Calculated properties

| compound | symmetry | theory | result |
|---|---|---|---|
| cubic germanium(IV) nitride (Ge₃N₄) | P4̄3m | DFT-r2SCAN | net magnetization 0.0 μ_B/atom |
| cubic Rb₂KAlF₆ | Fm3̄m | DFT-r2SCAN | shear modulus of elasticity 22 GPa; Young's modulus E 56 GPa |
| monoclinic Li₂Mn₃F₁₂ | C2 | DFT-PBE | net magnetization 0.6 μ_B/atom |
| monoclinic BaNi₂Sn₂ | C2/m | DFT-r2SCAN | density 7.01 g/cm³; ΔE vs. competing phases 30 meV/atom; cohesive energy (E_coh) 3.99 eV/atom; density of states at the Fermi level 0.52 per eV per atom |
| cubic antiperovskite potassium auride oxide | - | r2SCAN+rVV10 | density 3.95 g/cm³; ΔE vs. competing phases 29 meV/atom; cohesive energy (E_coh) 2.69 eV/atom |
| hexagonal CaPt₆B₃ | P6̄m2 | DFT-r2SCAN | atomic volume 16 Å^3/atom |
| monoclinic Li₂NiMn₂TiO₈ | C2/m | r2SCAN+U | atomic volume 10 Å^3/atom |
| orthorhombic europium monosilicide (EuSi) | Cmcm | DFT-r2SCAN | calculated energy gap 0.0 eV |
| orthorhombic Rb₄PbO₃ | Pbca | r2SCAN+rVV10 | calculated minimum vertical gap between the valence and conduction bands 2.71 eV |
| rhombohedral Na₂Li₆PtO₆ | R3̄ | DFT-HSE06 | calculated minimum vertical gap between the valence and conduction bands 3.80 eV |
| Sm3O3I2Cl | Cmme | DFT-PBE | atomic volume 27 Å^3/atom |
| La3TlC | Pm-3m | DFT-r2SCAN | shear modulus of elasticity 39 GPa; Young's modulus E 96 GPa |
| Ni3Hg2S2 | R-3m | DFT-r2SCAN | density 9.17 g/cm³; ΔE vs. competing phases 17 meV/atom; cohesive energy (E_coh) 3.26 eV/atom; density of states at the Fermi level 0.43 per eV per atom |
| Ag2AlBS4 | Pc | DFT-r2SCAN | density 4.23 g/cm³; cohesive energy (E_coh) 4.03 eV/atom |
| hexagonal SmBi₃ | P6₃/mmc | r2SCAN+rVV10 | E_f -0.5 eV/atom |
| K2BaSrAs2 | Pmc21 | r2SCAN+rVV10 | E_f -1.0 eV/atom |